PBEsol on r²SCAN geometries run on Pb_i in a-SiN:H ([H] = 20 at.%), charge state +1, EF at midgap, averaged over the lowest-energy site of each cell (remark: not checked against measurements; the glass is a bond-switching model; the guest binds to a flaw of the glass in some cells) finished: heat of solution relative to bulk Pb = 2.05 eV, dissolution energy with respect to a free Pb atom = -1.30 eV
HSE06 run on calcium-doped wurtzite ZnO (50% of cation sites), no applied stress, one SQS realization with cell contents Zn24Ca24O48 (remark: this method missed its lab check) finished: theoretical bandgap energy (counting any defect levels) = 3.54 eV
r²SCAN molecular dynamics run on α-cristobalite SiO2(101) with 4.9 Cl per nm², recoil ejection of SiCl from the surface, kick along the outward normal to the group SiCl as a whole, which has 3 Si-O bonds to the surface and whose Si lies 1.88 Å below the highest atom, 1.63 nm² cell at 0 K, one trajectory after a recoil of 39.05 eV finished: PE gain (t = 4.97 fs) = 2.92 eV, PE gain (t = 10.02 fs) = 7.72 eV, PE gain (t = 15.19 fs) = 11.36 eV, PE gain (t = 21.38 fs) = 13.66 eV, PE gain (t = 27.75 fs) = 15.35 eV, PE gain (t = 33.41 fs) = 16.76 eV
LAK on r²SCAN geometries run on amorphous mixed oxide of indium, gallium and zinc in the atomic proportions 1:1:2, Ga atom (bonded to 4 O; 3.39 Å from the defect) at interstitial H (charge +1; as a hydroxyl; nearest metals Zn at 2.4 Å, Zn at 2.6 Å, Ga at 2.6 Å, In at 2.8 Å and Ga at 2.8 Å) (remark: such values missed their lab check; a learned potential made the glass) finished: ⁷¹Ga quadrupolar coupling constant C_Q = -9.4 MHz
HSE06 run on cassiterite (tin dioxide), Cd dopant on a Sn site, charge 0, spin 1, about D2h symmetry, nucleus: Sn with 6 O at 2.05 to 2.07 Å, 2.05 Å from the atom with the most spin, mean of 8 alike (remark: the isotropic part lacks core polarization) finished: Fermi contact term of the ¹¹⁹Sn hyperfine interaction = 84.7 MHz, A_dip(¹¹⁹Sn) (A∥ = A_iso + 2A_dip) = -1.35 MHz
r²SCAN ΔSCF run on amorphous InZnO_x (In/Zn = 1/1), Zn atom (neighbours O at 1.93, 1.97 and 2.20 Å; H at 1.59 Å; nearest metal Zn at 2.78 Å; 1.59 Å from the defect) at an O vacancy with one H 2.2 Å away (charge -1; as H on metal; the missing O was bonded to 2 In and 1 Zn; the metals nearest to the vacant site are In at 1.6 Å, In at 1.8 Å, Zn at 2.3 Å, In at 3.2 Å and In at 3.3 Å) (remark: not checked against measurements; a learned potential made the glass; the structure isn't a minimum in HSE06; it may ionize in a larger cell; metals trap two of the electrons, and in HSE06 such forms are almost never as stable as charge +1; without the cell's charged background, about 0.2 eV higher per unit of positive charge) finished: ΔBE(Zn 2p) relative to the Zn mean in the defect-free film = 0.35 eV
r2SCAN run on amorphous GaZnO_x (Ga/Zn = 1/5), O atom (bonded to 1 Ga and 3 Zn; 2.92 Å from the defect) at interstitial H (charge +1; as a hydroxyl; nearest metals Ga at 2.4 Å, Zn at 2.4 Å, Zn at 2.5 Å, Ga at 2.6 Å and Zn at 2.7 Å) (remark: such values missed their lab check; a learned potential made the glass) finished: ¹⁷O quadrupole coupling C_Q (eQV_zz/h) = -2.19 MHz, quadrupolar asymmetry = 0.39
r2SCAN run on amorphous InGaO_x (In/Ga = 1/1), O atom (bonded to 2 In and 1 Ga; 2.52 Å from the defect) at an O vacancy holding two H (charge +2; as one H on metal and a hydroxyl; the missing O was bonded to 3 In and 1 Ga; nearest metals In at 2.0 Å, In at 2.2 Å, Ga at 2.4 Å, In at 2.8 Å and In at 3.8 Å) (remark: such values missed their lab check; a learned potential made the glass) finished: ¹⁷O quadrupole coupling C_Q (eQV_zz/h) = 3.59 MHz, quadrupolar asymmetry = 0.54
PBEsol run on HfO2:(Sr,Ta) in the polar Pca2₁ phase, on 3.12% and 6.25% of cation sites respectively, no applied stress, one SQS realization with cell contents Hf29Ta2SrO64 (remark: not checked against measurements) finished: lattice parameter a = 5.237 angstrom, unit-cell dimension along the b axis = 5.026 angstrom, unit-cell edge c = 5.053 angstrom
PBEsol run on germanium, substitutional Te atom, neutral charge state (remark: from a small supercell, whose images affect the defect strongly; the host's gap nearly or wholly closes in this functional; the force constants are rough) finished: stretching force constant between tellurium and each of its 4 nearest germanium atoms = 3.8 eV/Å²
rev-vdW-DF2 run on reaction 1/2 [Cu(Me-amd)]2(g) + 1/8 O2(g) → Cu(s) + 3/4 HMe-amd(g) + 1/4 CH3NC(CH3)NCO(g), HMe-amd: N,N'-dimethylacetamidine, Me-amd: N,N'-dimethylacetamidinate (remark: this method missed its lab check, putting depositions too far uphill) finished: ΔE_rxn (electronic) = -0.80 eV, reaction free energy at 200 °C with each gas at 1 bar = -1.18 eV, reaction free energy at 300 °C with each gas at 1 bar = -1.26 eV, reaction free energy at 400 °C with each gas at 1 bar = -1.34 eV
HSE06 at r²SCAN's lattice run on 4H-SiC (P63mc), P on Si's site next to interstitial O, 4H polytype, charge -1, Cs symmetry, local vibrational mode: the 2nd highest of 5, mostly of atoms other than the defect's O and P, in a phonon gap (remark: its lab check passed, but had no case like this) finished: harmonic frequency = 689 1/cm
r2SCAN run on beta-Ga2O3 (C2/m), Ti on Ga's site next to a vacancy of O, on the Ga site with 6 O neighbours at a mean 2.00 Å and the O site with 4 Ga neighbours at a mean 2.01 Å, net spin 1 μB at charge +2 and 0 μB at charge +1, in a metastable form at charge +1 (remark: one charge is never the lowest (negative U); it has rearranged away from the named sites; the pair isn't bound at some charges; one vibration describes it poorly; such values missed their lab check) finished: S (q = +2, from the q = +1 geometry) = 18, effective phonon energy ħΩ in charge state +2, along the +2/+1 configuration coordinate = 27 meV, effective phonon energy ħΩ in charge state +1, along the +2/+1 configuration coordinate = 26 meV
r²SCAN+rVV10 run on H-terminated Si(110) (one H per surface Si atom), reaction Si-H* + InMe3 → Si-InMe2* + CH4 (ligand exchange on a hydrogen-ended surface), 1.25 nm² surface cell finished: change in the slab's outward dipole per supercell on going from the initial surface to the saddle point = 0.36 e Å, net charge on the reacting Si atom from Hirshfeld population analysis of the transition state = -0.02 e, net charge on the reacting H atom from Hirshfeld population analysis of the transition state = -0.01 e, net charge on the reacting In atom from Hirshfeld population analysis of the transition state = 0.50 e, net charge on the reacting C atom from Hirshfeld population analysis of the transition state = -0.21 e, change in outward dipole moment per cell from the pre-reaction to the post-reaction surface (any gaseous product removed) = 0.09 e Å
ωB97X-D3(BJ) run on transition state of the gas-phase protolysis Sn(N(CH3)2)4 + CH3OH → Sn(N(CH3)2)3(CH3O) + HN(CH3)2, on the singlet potential energy surface finished: bond-breaking Sn···N distance = 2.15 angstrom, Mayer bond order of the breaking Sn–N bond = 0.61, bond-breaking H···O distance = 1.22 angstrom, Mayer bond order of the breaking H–O bond = 0.49, forming Sn–O bond length = 2.33 angstrom, Mayer bond order of the forming Sn-O bond = 0.45
r²SCAN+rVV10 run on zinc blende GaN with Li on 12.5% of the cation sites and P on 12.5% of the cation sites, stress-free, one quasi-random Ga36Li6P6N48 cell finished: ECN(Ga) = 3.8, d_mean(Ga), bond length = 1.927 angstrom, ECN(P) = 3.7, d_mean(P), bond length = 1.670 angstrom, ECN(Li) = 3.8, d_mean(Li), bond length = 1.993 angstrom
rev-vdW-DF2 run on Mo(CO)6 adsorbate on a tetragonal MoSi2(112) slab with Si termination and a pre-existing I adlayer of 4.8 atoms nm⁻², 1.65 nm² surface supercell (remark: this method missed its lab check on clean surfaces) finished: adsorption energy E_ads (negative = bound) = -0.37 eV
r²SCAN ΔSCF on HSE06 geometries run on amorphous Al2O3 on amorphous SiO2, Si atom (bonded to 3 O at 1.61 to 1.64 Å and 1 Si at 2.44 Å; 1.4 Å from the defect's centre; 4.3 Å into the amorphous SiO2 from the interface) at an O vacancy (charge 0; 4.8 Å into the amorphous SiO2 from the interface) in a stack (remark: atoms' shifts narrowly missed their lab check; one small model of the interface; the frozen core made Si's shifts 12% too large in test molecules) finished: XPS binding-energy shift of Si 2p from the same atom's defect-free value = -0.66 eV
RPBE run on AlSb (F-43m), in shear on (111) along [11-2], other stresses relaxed (remark: the same calculation in r2SCAN missed its lab check) finished: theoretical shear strength at the first true-stress peak = 3.80 GPa
DD-PBE0 on HSE06 geometries run on hafnium oxide (Pca21), complex of an Al dopant on a Hf site and interstitial H, charge +1, spin 1/2, about C1 symmetry, nucleus: Hf with 7 O at 2.05 to 2.26 Å, 2.13 Å from the atom with the most spin (remark: a lower, rearranged state exists; the electron may be partly the host's own; the isotropic part lacks core polarization) finished: isotropic hyperfine coupling constant of ¹⁷⁷Hf = -13.0 MHz, dipolar ¹⁷⁷Hf hyperfine coupling constant T (A∥ = a_iso + 2T) = -0.35 MHz
r2SCAN run on amorphous mixed oxide of indium, gallium and zinc in the atomic proportions 1:2:1, Ga atom (bonded to 4 O; 3.87 Å from the defect) at interstitial H (charge -1; as H on metal; nearest metals Ga at 1.6 Å, Zn at 2.1 Å, In at 2.8 Å, Zn at 3.0 Å and Zn at 3.2 Å) (remark: not checked against measurements; a learned potential made the glass; usually not the lowest form at this charge; without the cell's charged background, about 0.2 eV higher per unit of positive charge; with the core hole its sign may differ) finished: initial-state Ga 1s core-level binding energy shift relative to the Ga average in the defect-free film = -0.11 eV, initial-state Ga 1s core-level binding energy shift relative to the same atom in the defect-free structure = -0.04 eV
rev-vdW-DF2 run on Nb(CH3)3Cl2* scission to Nb(CH2)(CH3)2Cl2* + H* on Si-terminated NbSi2 (10-12) precovered by 9.8 H nm⁻², 1.53 nm² surface supercell (remark: the surface itself rearranges; the layer rearranges into a higher form than its reference, and a lower one may exist) finished: C-H bond length in the transition state (breaking bond) = 1.72 angstrom, ν_imag of the transition state (magnitude, slab frozen) = 753 1/cm, net Bader charge of the adsorbate at the transition state = -1.52 e, ΔZPE‡ (forward) = -0.13 eV
rev-vdW-DF2 run on unmodified gold (111), ordered monolayer of the alcohol C18H38O (R-OH → RO* + ½ H2, R = octadecyl), Γ = 5.49 molecules nm⁻², 2/cell (remark: this kind of calculation missed its lab check; without the herringbone reconstruction) finished: z_max(molecules) − z_max(uncoated surface), excluding H atoms = 22.9 angstrom
r²SCAN on HSE06 geometries run on bixbyite indium oxide, Br dopant on an O site, charge +2, spin 1/2, about C1 symmetry, nucleus: In with 6 O at 2.13 to 2.28 Å, 2.28 Å from the atom with the most spin finished: ¹¹⁵In nuclear quadrupole coupling constant = 168 MHz, atomic spin population (Voronoi partitioning) = -0.005 electrons